SSe3Ti2, nanosheet by DFT-PBEsol => work function φ 5.4 eV
Mg3SeTe2 [C2/m] by DFT-r2SCAN => atomic volume 24 Å³ per atom